hydroxylated monoclinic HfO2(-111), with 2.3 terminal OH and 2.3 bridging OH per nm², after adsorbing 0.8 HCl per nm², 1.31 nm² cell | r2SCAN+rVV10 (remark: from a provisional projection) | Cl-Hf ICOHP (avg.), added Cl attached to 1 Hf -4.36 eV | average Cl–Hf ICOBI of added Cl atoms coordinated to 1 Hf 0.71